Computed values

Sc3Zn4SnSi [P-6] was studied in r²SCAN, where its B0 equals 93 GPa.
A neutral magnesium-site vacancy (VMg) (site 1 of 2) in MgHg2Te3 [P3m1] (supercell size: 48 atoms) was studied in PBEsol+D3(BJ), where its total spin moment per cell equals 0.032 μ_B and its largest atomic spin magnetic moment equals 0.003 μ_B.
Magnesium substituting for sodium (MgNa) in NaInGe [F-43m] (1-in-8 replacement) was studied in r²SCAN, where its electronic density of states near the Fermi level (within about 0.4 eV) equals 0.150 states/eV per atom.
YNbN2O [Pmc21] was studied in r²SCAN+D3(BJ), where its effective mass of electrons equals 1.04 m₀.